Task: estimate the r²SCAN+rVV10 result for the reaction O-H* + Ru(dmbd)(CO)3 → O-Ru(CO)3(dmbd·H)* (Ru(dmbd)(CO)3 = tricarbonyl(2,3-dimethylbutadiene)ruthenium) on methylated amorphous SiO2 as a model for SiOCH, with 2.8 Si–CH3 nm⁻² and 1.4 OH nm⁻² (1.45 nm² supercell) (remark: this method missed its lab check on barriers; a lower path may exist; one patch of a glass that a learned potential made; the slab may have a lower form).
Answer: activation barrier from the adsorbed state 1.22 eV and transition-state energy relative to the separated reactants 0.53 eV